Simulation summary

ScHfGe4 (Amm2); DFT (r2SCAN); optical dielectric constant (real part, 633 nm): -2.1; Im(ε) at 633 nm: 23
B2 YSb; r2SCAN+rVV10; optical dielectric constant (real part, 633 nm): 8.9; Im(ε) at 633 nm: 8.3